First-principles data

Calculations on a neutral In antisite on the Ga site (In_Ga) (site 1 of 3) in In2Ga3As5 in R3m (30-atom supercell, elemental reference states) with DFT-PBE yield a defect formation energy of 0.17 eV.
With rVV10, we obtain for MoWTe4 in C2/m a lattice constant a of 29.14 Å, a lattice constant b of 3.599 Å, a lattice constant c of 6.235 Å, a density of 8.219 g/cm³, a mean distance to the nearest neighbour of 2.766 Å and a β of the conventional cell of 102.3 °.
With DFT-PBEsol, we obtain for Hf2Zr2CN3 in Imm2 a density of states within about 0.4 eV of the Fermi level of 0.253 states/eV per atom.
With DFT-PBE, we obtain for the (11-20) surface of wurtzite CdS in P63mc (6.2 Å film) an electron affinity of 4.00 eV. Experimentally, CdS (P63mc) has an electron affinity of 4.5 eV (approximate value).